First-principles data

the Rh self-interstitial atom diffusing along the Σ5 (310) symmetric [001] tilt grain boundary in RhAl with the CsCl structure was studied in r²SCAN (remark: not checked against measurements; a path might leave an antisite behind; may depend on the cell's width), where its barrier height for diffusive migration along [1-30] equals 4.18 eV, its excess migration barrier over bulk for the easiest direction equals 1.45 eV and its migration barrier in the easiest direction minus the bulk's, plus the segregation energy equals -5.21 eV.
Cu_{i} migration in hexagonal hafnium diboride in P6/mmm was studied in r²SCAN (remark: not checked against measurements), where its in-plane migration barrier, (001) plane equals 2.66 eV, its migration barrier in all three dimensions equals 2.91 eV, its energy of the true interstitial relative to the lowest-energy configuration, in which it occupies a host site equals 2.29 eV and its activation energy for migration as a true interstitial, with no stop on a host atom's site equals 0.37 eV.
Within r²SCAN, Co migration by the interstitial mechanism in HfZrO4 in Pc (an ordered alloy, path: the lowest for long-range travel along one line, charge 0) (remark: not checked against measurements) is found to have a diffusion barrier of 1.67 eV.
Si migration by the vacancy mechanism in W2C in P-31m (on W's site, paired with a vacancy of W) was studied in PBEsol on r2SCAN geometries (remark: not checked against measurements; activation energies built on it missed their lab check), where its energy barrier for migration parallel to [001] equals 2.88 eV, its upper-bound activation energy for migration in three dimensions equals 2.97 eV and its maximum saddle-point energy of the dopant-moving jumps, with the lowest dopant–vacancy pair as zero equals 2.88 eV.
Within optB86b-vdW on r2SCAN geometries, vacancy-assisted Li migration in orthorhombic titanium disilicide in Fddd (substituting for Si, as a complex with a vacant Si site, axes ordered a < b < c) (remark: not checked against measurements; activation energies built on it missed their lab check) is found to have a migration barrier in all three dimensions of 0.99 eV and a maximum saddle-point energy of the dopant-moving jumps, with the lowest dopant–vacancy pair as zero of 0.11 eV.
Within RPBE on r2SCAN geometries, vacancy-assisted Ti migration in tetragonal dimolybdenum nitride in I41/amd (occupying the Mo lattice site, associated with a missing Mo atom) (remark: not checked against measurements; the host's order may not be its lowest; the perfect host can distort, which makes this less sure; the ideal crystal is unstable in this method; a lower path may be missing; activation energies built on it missed their lab check) is found to have an in-plane migration barrier, (001) plane of 2.47 eV, an upper-bound activation energy for migration in three dimensions of 2.52 eV and a maximum saddle-point energy of the dopant-moving jumps, with the lowest dopant–vacancy pair as zero of 2.12 eV.
Within GGA-PBEsol, C_{i} migration in hexagonal germanium oxide (path: the lowest for long-range travel along one line, charge 0) (remark: not checked against measurements) is found to have a diffusion barrier of 2.31 eV.
Within r²SCAN, diffusion of the Si vacancy along the (211) twin boundary in C11b MoSi2 (remark: not checked against measurements) is found to have a barrier height for diffusive migration along [1-20] of 0.84 eV, a barrier height for diffusive migration along [21-5] of 0.84 eV, an excess migration barrier over bulk for the easiest direction of 0.26 eV and a migration barrier in the easiest direction minus the bulk's, plus the segregation energy of -1.17 eV.
a single Al adatom on the Al-terminated (110) surface of D0_22-Al3Ti (bulk-truncated surface, most stable termination) was studied in GGA-PBEsol (remark: the same calculation in r2SCAN missed its lab check on pure metals' adatoms; uses lower magnetic states in which it wasn't relaxed), where its Em∥, migration barrier in the [-110] direction equals 0.56 eV, its Arrhenius activation energy for diffusion (formation + migration) in direction [-110], stoichiometric material at 300 °C equals 0.80 eV, its activation energy for migration across [-110] equals 0.84 eV and its Arrhenius activation energy for diffusion (formation + migration) at right angles to [-110], stoichiometric material at 300 °C equals 1.08 eV.
Within RPBE, Mo adatom on Mo(110) (bcc) (unreconstructed) (remark: the same calculation in r2SCAN missed its lab check) is found to have an Em∥, migration barrier in the [001] direction of 0.56 eV, a diffusion activation energy EA ∥ [001] (formation plus migration) of 1.61 eV, an activation energy for migration across [001] of 0.56 eV and an activation energy for diffusion perpendicular to [001] (sum of formation and migration energies) of 1.61 eV.
Vacancy-assisted Al migration in orthorhombic nickel monosilicide in Pnma (replacing silicon, paired with a silicon vacancy, b the shortest and c the longest axis) was studied in r²SCAN (remark: not checked against measurements; an upper bound; activation energies built on it missed their lab check), where its energy barrier for migration parallel to [010] equals 1.43 eV, its upper-bound activation energy for migration in three dimensions equals 1.55 eV and its maximum saddle-point energy of the dopant-moving jumps, with the lowest dopant–vacancy pair as zero equals 0.59 eV.
Within r²SCAN, Sn migration by the interstitial mechanism in Si2N2O in Cmc21 (path: the lowest for long-range travel along one line, charge +2) (remark: not checked against measurements) is found to have a diffusion barrier of 0.95 eV, a ΔVm (> 0 if the migration barrier rises under compression) of 2.3 Å^3, a rate of change of the diffusion barrier with equibiaxial tensile strain in the (001) plane of -33 meV/% and a strain coefficient of the migration energy under uniaxial tension along [100] of 22 meV/%.
O_{i} migration in face-centered cubic metallic silver (path: the lowest for long-range travel) was studied in r²SCAN (remark: a doubtful electronic state), where its diffusion barrier equals 0.51 eV.
Si_Y-V_Y pair in orthorhombic yttrium monosilicide in Cmcm was studied in r²SCAN (remark: this method missed its lab check on diffusion in compounds; a lower path may exist), where its migration barrier along c equals 1.57 eV, its Q∥c (formation plus migration), stoichiometric crystal at 300 °C equals 6.11 eV and its activation energy for c-axis migration, measured from the lowest-lying metastable configuration on the path equals 1.45 eV.
the Al adatom on Al-terminated θ-CuAl2(110) (topmost atoms moved to the most favorable positions found, as-cut periodicity retained) was studied in RPBE (remark: the same calculation in r2SCAN missed its lab check on pure metals' adatoms), where its Em∥, migration barrier in the [1-11] direction equals 0.50 eV, its Arrhenius activation energy for diffusion (formation + migration) in direction [1-11], stoichiometric material at 300 °C equals 0.82 eV, its activation energy for migration across [1-11] equals 0.29 eV and its Arrhenius activation energy for diffusion (formation + migration) at right angles to [1-11], stoichiometric material at 300 °C equals 0.62 eV.
Within RPBE on r2SCAN geometries, Cu migration by the interstitial mechanism in Ti2AlC in P63/mmc (remark: not checked against measurements) is found to have an in-plane migration barrier, (001) plane of 0.56 eV, an upper-bound activation energy for migration in three dimensions of 6.45 eV and a formation energy of the highest transition state for Cu migration, referenced to bulk Cu of 0.91 eV.